Within PBEsol on HSE06 geometries, a N-on-Ga antisite in wurtzite GaN (charge +1, spin 1/2, about C3v symmetry, nucleus: Ga with 4 N at 1.87 to 1.96 Å, 3.51 Å from the atom with the most spin, mean of 3 alike) (remark: the isotropic part lacks core polarization) is found to have a ⁶⁹Ga isotropic hyperfine coupling of -20.5 MHz and an anisotropic part (A∥ − a_iso)/2 of the ⁶⁹Ga hyperfine interaction of -1.32 MHz.